Simulation summary

DFT (r2SCAN) run on Na2Pd3Si (R-3m) finished: mean Bader basin volume (Na) = 8.4 Å³, mean Bader basin volume (Pd) = 22.6 Å³, mean Bader basin volume (Si) = 16.0 Å³
DFT (r2SCAN) run on InP4N7 (Pmn21) finished: mean Bader basin volume (In) = 24.6 Å³, mean Bader basin volume (P) = 3.4 Å³, mean Bader basin volume (N) = 14.9 Å³
DFT (r2SCAN) run on Ni2Pt3Zn4 (C2/m) finished: mean Bader basin volume (Ni) = 11.4 Å³, mean Bader basin volume (Pt) = 18.2 Å³, mean Bader basin volume (Zn) = 10.6 Å³
DFT (r2SCAN) run on NaLuMo2O8 (I-4) finished: mean Bader basin volume (Na) = 7.8 Å³, mean Bader basin volume (Lu) = 11.7 Å³, mean Bader basin volume (Mo) = 9.5 Å³, mean Bader basin volume (O) = 13.6 Å³
r2SCAN+rVV10 run on C10H24N2O4 (C2/m) finished: mean Bader basin volume (C) = 8.1 Å³, mean Bader basin volume (H) = 5.8 Å³, mean Bader basin volume (O) = 16.8 Å³, mean Bader basin volume (N) = 12.7 Å³
DFT (r2SCAN) run on HfPt2Ag (I4/mmm) finished: mean Bader basin volume (Hf) = 12.1 Å³, mean Bader basin volume (Pt) = 19.4 Å³, mean Bader basin volume (Ag) = 15.3 Å³
r2SCAN+rVV10 run on Tl3YSc2Te6 (C2/m) finished: mean Bader basin volume (Tl) = 31.3 Å³, mean Bader basin volume (Y) = 16.4 Å³, mean Bader basin volume (Sc) = 12.1 Å³, mean Bader basin volume (Te) = 41.8 Å³
DFT (r2SCAN) run on Y6SiAs2Se3 (C2/m) finished: mean Bader basin volume (Y) = 15.9 Å³, mean Bader basin volume (Si) = 33.8 Å³, mean Bader basin volume (As) = 33.2 Å³, mean Bader basin volume (Se) = 32.9 Å³
DFT (r2SCAN) run on Pt5AuSi (P4/mmm) finished: mean Bader basin volume (Pt) = 17.4 Å³, mean Bader basin volume (Au) = 16.1 Å³, mean Bader basin volume (Si) = 6.8 Å³
DFT (r2SCAN) run on Rb2UB2O7 (C2/c) finished: mean Bader basin volume (Rb) = 26.1 Å³, mean Bader basin volume (U) = 14.7 Å³, mean Bader basin volume (B) = 1.8 Å³, mean Bader basin volume (O) = 17.3 Å³
r2SCAN+U run on Sr4CrNb3O12 (Im-3m) finished: mean Bader basin volume (Sr) = 16.2 Å³, mean Bader basin volume (Cr) = 7.6 Å³, mean Bader basin volume (Nb) = 9.2 Å³, mean Bader basin volume (O) = 12.9 Å³
r2SCAN+rVV10 run on SbBrO2F6 (P2/c) finished: mean Bader basin volume (Sb) = 8.2 Å³, mean Bader basin volume (Br) = 13.7 Å³, mean Bader basin volume (O) = 16.2 Å³, mean Bader basin volume (F) = 15.2 Å³